First-principles data

SrMnSi [P4/nmm]; HSE06 hybrid DFT; magnetization M 1.14 μB per atom
Mn4SnSe8 [R-3m], spins ferromagnetic; DFT (PBEsol); magnetization M 0.89 μB per atom
tetragonal AlNi<sub>2</sub>Pd<sub>2</sub> [I4/mmm]; r2SCAN meta-GGA; magnetization M 0.27 μB per atom
MnFePt2Ni4 [Pmm2], +1.6% biaxial strain in the (001) plane, other dimensions held; r2SCAN meta-GGA; magnetization M 1.33 μB per atom
trigonal PtCo<sub>8</sub>Nb<sub>3</sub> [P3m1], at 12 GPa; DFT (PBEsol); magnetization M 0.11 μB per atom
orthorhombic RhC<sub>4</sub>N<sub>2</sub>H<sub>4</sub>Br<sub>2</sub> [Cmmm]; HISS; magnetization M 0.08 μB per atom
orthorhombic HfMn<sub>2</sub>TeO<sub>8</sub> [Cmmm], spins alternating (001) planes; r2SCAN meta-GGA; magnetization M 0.00 μB per atom
hexagonal Ni<sub>5</sub>Ir [P-62m]; v2-sregTM; magnetization M 0.70 μB per atom